Simulation summary

[r2SCAN] tetragonal Sr8Pd5Au [I-4]: average Bader volume per Sr atom = 21.4 Å^3, average Bader volume per Pd atom = 40.9 Å^3, average Bader volume per Au atom = 42.0 Å^3
[r²SCAN+rVV10] orthorhombic Y2SbSe [Pmmn]: unscreened Drude plasma frequency ħω_p = 4.31 eV, smallest eigenvalue of the unscreened plasma frequency tensor = 3.80 eV, lowest plasmon frequency = 15.54 eV, solar absorptance of an opaque sample = 57 %, T_vis of a 10 nm film = 55 %, hyperbolic spectral bandwidth Δ(ħω) = 0.00 eV
[r2SCAN] Sc2ZrN [Immm]: CIE L* = 76, redness (a*) = -2, b* (CIELAB color) = 5, C* = 5
[HSE06] YNbFe4 [F-43m]: calculated band gap = 0.00 eV
[r2SCAN] Y4MgCo [F-43m]: Y 4d orbital occupancy per atom = 2.2, E_F-referenced center of mass of the occupied Y 4d partial DOS = -1.20 eV, Co 3d orbital occupancy per atom = 8.0, E_F-referenced center of mass of the occupied Co 3d partial DOS = -1.53 eV
[r2SCAN] triclinic C32H30Si2 [P-1]: r²SCAN bandgap excluding SOC = 0.55 eV
[r2SCAN] Ca2Sc2CBi2 [I4/mmm]: reflectance at 450 nm = 39 %, reflectance at 550 nm = 42 %, reflectance at 633 nm = 37 %, reflectance at 650 nm = 37 %
[r²SCAN shifted to the HSE06 gap] monoclinic Rb4MoF10 [Cm]: calculated excess of the optical onset over the energy gap = 0.01 eV, direct absorption onset at α = 10 μm⁻¹ = 2.81 eV, absorption coefficient at 589 nm from direct transitions = 0.00 per μm, theoretical maximum power conversion efficiency of a 0.5 μm thick solar cell from direct absorption = 5.2 %